First-principles data

rev-vdW-DF2 gives an adlayer of atomic O on Al-terminated γ-TiAl(110) (1.37 nm² cell) (remark: not checked against measurements; the surface itself rearranges; lies above a mixture of thinner and denser layers in rev-vdW-DF2) a mean reaction energy per adsorbate for forming the adlayer from O<sub>2</sub>(g), at 6.6 nm⁻² of -4.50 eV, a mean reaction energy per adsorbate for forming the adlayer from O<sub>2</sub>(g), at 8.8 nm⁻² of -4.54 eV, a mean reaction energy per adsorbate for forming the adlayer from O<sub>2</sub>(g), at 11.0 nm⁻² of -4.57 eV, a mean reaction energy per adsorbate for forming the adlayer from O<sub>2</sub>(g), at 13.1 nm⁻² of -4.60 eV, a mean reaction energy per adsorbate for forming the adlayer from O<sub>2</sub>(g), at 15.3 nm⁻² of -4.60 eV and a mean reaction energy per adsorbate for forming the adlayer from O<sub>2</sub>(g), at 17.5 nm⁻² of -4.62 eV.